Calculations on Cu segregated at the Σ9 (114)[1-10] symmetric tilt grain boundary in fcc Ir (Ir substitutional site, 1.7 Å off the boundary plane, 1 solute/1.25 nm²) with r2SCAN (remark: this method missed its lab check) yield a segregation energy from a substitutional site in bulk Ir (negative if bound) of -0.19 eV.
With r2SCAN, we obtain for Mg at the coincidence interface of Ir(111) with Al-terminated α-Al2O3(0001) (most stable interstitial site, one solute atom per 0.77 nm², matched at 3:1 surface cells, rotated by 30°, Al2O3 strained by -1.1% and -1.1%) (remark: not checked against measurements; an idealized interface, with no sites tried inside the Al2O3; the cell's two interfaces act on each other across the thin layer) a segregation energy from a substitutional site in bulk Ir (negative if bound) of -0.15 eV.